{"formula": "TaNb4S4", "sg": "I4/m, tetragonal", "xc": "DFT-r2SCAN", "ΔE_f [eV per atom]": -0.99}
{"formula": "NbW3C4", "sg": "P63/mmc", "xc": "DFT-r2SCAN", "ΔE_f [eV per atom]": -0.20}
{"formula": "NiIr3Zn4", "sg": "Im-3m", "xc": "DFT-r2SCAN", "ΔE_f [eV per atom]": -0.21}
{"formula": "ordered Ge0.625Si0.375", "sg": "P-43m, cubic", "xc": "r2SCANh", "ΔE_f [eV per atom]": 0.01}
{"formula": "Cu6GeSi2S9", "sg": "Imm2, orthorhombic", "xc": "DFT-r2SCAN", "ΔE_f [eV per atom]": -0.50}
{"formula": "BaY2AlO4N", "sg": "I4/mcm, tetragonal", "xc": "PBE0", "ΔE_f [eV per atom]": -2.79}
{"formula": "Cs3Sc8S12", "sg": "P2/m, monoclinic", "xc": "r2SCAN+rVV10", "ΔE_f [eV per atom]": -2.10}
{"formula": "CuGaGe2P4", "sg": "Pc, monoclinic", "xc": "r2SCAN+rVV10", "ΔE_f [eV per atom]": -0.23}